La3SbBiAs (C2/c), under 0.5 GPa pressure
functional: r2SCAN+SOC
density of states within about 0.4 eV of the Fermi energy: 0.164 states/eV per atom

MgNiPdAl (I4/mmm)
functional: HSE06
density of states within about 0.4 eV of the Fermi energy: 0.344 states/eV per atom
maximum zone-centre phonon frequency ω_max of the modelled cell: 335.3 cm⁻¹
formation energy referenced to the P4/mmm phases of MgNi2Al and MgPd2Al: 21.70 meV atom⁻¹

Lu2InSn3O6 (C2/m), -1% biaxial strain in the (010) plane
functional: HSEsol+SOC
density of states within about 0.4 eV of the Fermi energy: 0.111 states/eV per atom
strain-induced change in total energy: 2.383 meV atom⁻¹
average in-plane stress (tensile positive): -2.448 GPa

Ir6Zn3Al2Ga (Immm)
functional: r2SCAN+SOC
density of states within about 0.4 eV of the Fermi energy: 0.311 states/eV per atom